BiMn2SbO6 (R3) (spins ferromagnetic) was studied in PBEsol+U, where its magnetic moment equals 0.8 μB/atom.
AgGdS2 (#160) was studied in LDA, where its magnetic moment equals 1.7 μB/atom.